DFT results

compound & space group & case & method & result \\
\hline
rutile VO2 & P42/mnm & - & GGA-PBE & density of states within about 0.4 eV of the Fermi energy 0.520 states/eV per atom; degree of spin polarisation around EF 79.77 %; largest atomic spin magnetic moment 0.900 μ_B \\
ZrTa5C6 & P-3m1, trigonal & neutral v_Ta (site 1 of 3), 36-atom host supercell & GGA-PBE & density of states within about 0.4 eV of the Fermi energy 0.272 states/eV per atom \\